Calculated properties

Ba2CdB6O12 [R-3]
functional: r2SCAN
formation energy: -2.70 eV per atom

AlPO4·6H2O [P6_3mc]
functional: r2SCAN+rVV10
magnetic moment: 0.00 μB per atom